{"compound": "LaRhGe3", "space_group": "Fmm2", "system": "neutral Ge-on-Rh antisite, under +1.2% of biaxial strain in the (110) plane (on the ordered crystal's own axes), 25-atom cell, from the pure elements", "method": "PBEsol", "energy of formation [eV]": 2.91}
{"compound": "cubic diamond (carbon)", "system": "neutral F at an interstitial site, 54-atom supercell, referenced to the pure elements", "method": "SevenNet-l3i5 (machine-learned potential)", "energy of formation [eV]": 9.45}
{"compound": "gallium(II) selenide (GaSe)", "system": "neutral Se vacancy in a sheet, Se-rich limit, 36-atom supercell", "method": "PET-OMat-S (machine-learned potential)", "energy of formation [eV]": 2.70}
{"compound": "AlAg", "space_group": "#166", "system": "neutral Ag-on-Al antisite, Al-rich limit, 32-atom supercell", "method": "LDA", "remark": "doubtful: it includes the strain energy of another functional's geometry", "energy of formation [eV]": 0.02}
{"compound": "Ga2AsSb", "space_group": "#25", "system": "neutral Ga vacancy (next to 3 As and 1 Sb), 24-atom supercell, referenced to the pure elements", "method": "PET-OMat-S (machine-learned potential)", "energy of formation [eV]": 2.45}
{"compound": "Zn3Cd4BeTe8", "space_group": "#6", "system": "neutral Zn vacancy (site 1 of 3), 32-atom supercell, referenced to the pure elements", "method": "PBE", "remark": "doubtful: it includes the strain energy of another functional's geometry", "energy of formation [eV]": 1.19}
{"compound": "Sn2S3Te", "space_group": "P3m1", "system": "neutral S vacancy (site 2 of 3), 24-atom cell, from the pure elements", "method": "LDA", "remark": "doubtful: it includes the strain energy of another functional's geometry", "energy of formation [eV]": 1.25}
{"compound": "ZnCdSSe", "space_group": "#160", "system": "neutral S vacancy, 28-atom supercell, referenced to the pure elements", "method": "revPBE", "remark": "doubtful: it includes the strain energy of another functional's geometry", "energy of formation [eV]": 2.06}
{"compound": "AlSc3N4", "space_group": "#215", "system": "neutral Al-on-Sc antisite, 32-atom supercell, referenced to the pure elements", "method": "PET-OMat-S+D3(BJ) (machine-learned potential)", "energy of formation [eV]": 0.75}
{"compound": "SrCaIr3O8", "space_group": "R3m", "system": "neutral Ca-on-Ir antisite, 26-atom cell, from the pure elements", "method": "BLYP", "remark": "doubtful: it includes the strain energy of another functional's geometry", "energy of formation [eV]": -3.95}
{"compound": "GaAl2N3", "space_group": "Immm", "system": "neutral N vacancy (site 2 of 2), 30-atom cell, from the pure elements", "method": "revPBE", "remark": "doubtful: it includes the strain energy of another functional's geometry", "energy of formation [eV]": 4.30}
{"compound": "spinel cadmium gallium oxide", "space_group": "#227", "system": "neutral O vacancy, 28-atom supercell, referenced to the pure elements", "method": "PBEsol", "energy of formation [eV]": 3.90}
{"compound": "Zn3Hg2S2Se3", "space_group": "#8", "system": "neutral Se vacancy (next to 1 Hg and 3 Zn), 30-atom supercell, referenced to the pure elements", "method": "PBE", "remark": "doubtful: it includes the strain energy of another functional's geometry", "energy of formation [eV]": 1.68}
{"compound": "Y3Hf3CoHg2", "space_group": "Amm2", "system": "neutral Co-on-Hg antisite, 27-atom cell, from the pure elements", "method": "PBEsol", "energy of formation [eV]": 0.71}
{"compound": "lanthanum nickel borocarbide (LaNi2B2C)", "space_group": "#139", "system": "neutral La vacancy, 30-atom supercell, referenced to the pure elements", "method": "PET-OMat-S (machine-learned potential)", "energy of formation [eV]": 4.28}
{"compound": "rhombohedral C3S", "space_group": "#160", "system": "neutral O vacancy (site 2 of 9), 27-atom supercell, referenced to the pure elements", "method": "SevenNet-0+D3(BJ) (machine-learned potential)", "energy of formation [eV]": 6.22}
{"compound": "Rh3Ti", "space_group": "#221", "system": "neutral Rh-on-Ti antisite, Ti-rich limit, 32-atom supercell", "method": "r2SCAN", "energy of formation [eV]": 3.68}
{"compound": "MoVS2Se2", "space_group": "#156", "system": "neutral Mo vacancy, 24-atom supercell, referenced to the pure elements", "method": "SevenNet-l3i5 (machine-learned potential)", "remark": "doubtful: it includes the strain energy of another functional's geometry", "energy of formation [eV]": 4.22}
{"compound": "InAlSc2N4", "space_group": "#25", "system": "neutral In-on-Al antisite, 32-atom supercell, -1.6% in-plane biaxial strain, (001)-oriented in the ordered crystal's frame, pure-element reservoirs", "method": "PBEsol", "energy of formation [eV]": 2.78}
{"compound": "HfMg", "space_group": "#166", "system": "neutral Hf vacancy, Hf-rich limit, 32-atom supercell", "method": "PBEsol", "energy of formation [eV]": 2.09}
{"compound": "TiNaO2", "space_group": "#160", "system": "neutral Ti vacancy, 28-atom supercell, referenced to the pure elements", "method": "MACE-MPA-0 (machine-learned potential)", "energy of formation [eV]": 1.01}
{"compound": "Pb6SSe3Te2", "space_group": "#6", "system": "neutral Se-on-Pb antisite (site 6 of 6), 24-atom supercell, referenced to the pure elements", "method": "optB86b-vdW", "remark": "doubtful: it includes the strain energy of another functional's geometry", "energy of formation [eV]": 2.29}
{"compound": "Pt2Se3Te", "space_group": "P-3m1", "system": "neutral Se interstitial, 36-atom cell, from the pure elements", "method": "PBE+D3(BJ)", "energy of formation [eV]": 2.38}
{"compound": "AgNaSe", "space_group": "#129", "system": "neutral Li at an interstitial site, 24-atom supercell, referenced to the pure elements", "method": "LDA", "energy of formation [eV]": 0.23}
{"compound": "Si2CGe", "space_group": "R3m", "system": "neutral Ge-on-C antisite (site 1 of 2), 32-atom cell, from the pure elements", "method": "PBEsol", "remark": "doubtful: it includes the strain energy of another functional's geometry", "energy of formation [eV]": 1.01}
{"compound": "γ-lithium metaaluminate", "system": "neutral O vacancy, 32-atom supercell, referenced to the pure elements", "method": "MACE-MPA-0 (machine-learned potential)", "energy of formation [eV]": 6.75}
{"compound": "germanium(IV) nitride (Ge3N4)", "space_group": "#220", "system": "neutral Ge vacancy, N-rich limit, 28-atom supercell", "method": "RPBE", "remark": "doubtful: it includes the strain energy of another functional's geometry", "energy of formation [eV]": 6.83}
{"compound": "HgMgSe2", "space_group": "#156", "system": "neutral Se vacancy (next to 3 Hg and 1 Mg), 36-atom supercell, referenced to the pure elements", "method": "SevenNet-0+D3(BJ) (machine-learned potential)", "energy of formation [eV]": 1.28}
{"compound": "orthorhombic platinum monosilicide", "space_group": "#62", "system": "neutral Si vacancy, Si-rich limit, 32-atom supercell", "method": "LDA", "remark": "doubtful: it includes the strain energy of another functional's geometry", "energy of formation [eV]": 1.32}
{"compound": "CrTiN2", "space_group": "#123", "system": "neutral Cr vacancy, 32-atom supercell, referenced to the pure elements", "method": "PBE", "energy of formation [eV]": 0.58}
{"compound": "BaCuRuAs2", "space_group": "I-4m2", "system": "neutral Ru vacancy, 25-atom cell, from the pure elements", "method": "PBE", "energy of formation [eV]": 0.29}
{"compound": "Hf3S4Se2", "system": "neutral Se vacancy in a sheet, 27-atom supercell, referenced to the pure elements", "method": "PET-OMat-S (machine-learned potential)", "energy of formation [eV]": 2.96}